First-principles data

Crystal & Symmetry & System & measured & Method & Remark & Result \\
\hline
C$_5$H$_4$N$_2$O$_3$Se$_2$ & P$\bar{1}$ & - & - & PET-OMAD-S+D3(BJ) (machine-learned potential) & - & volume 11 Å³ per atom \\
NbW$_2$MoS$_8$ & Pmm2 & shear strain of +3.6% between the [001] and [100] directions & - & GFN1-xTB (tight binding) & - & density of states within about 0.4 eV of the Fermi level 0.390 states/eV per atom; energy relative to the unstrained cell 4.404 meV/atom; shear stress 2.312 GPa \\
CdSe & Fm$\bar{3}$m & shear strain of +3.6% between the [110] and [001] directions & CdSe (P63mc): band gap = 1.75 eV (n-type) & HSE06 & doubtful & calculated band gap 0.3 eV \\
GeCl$_2$Br$_2$ & C2/c & at a pressure of 3 GPa & - & HSE06+D3 & - & calculated band gap 4.5 eV \\